Computed values

When BaSrF$_{2}$Br$_{2}$ (#166) is calculated with DFT (PBEsol), the formation enthalpy is -2.9 eV per atom.
When Au2CuIn (P3m1) is calculated with DFT (PBEsol), the formation enthalpy is 0.1 eV per atom.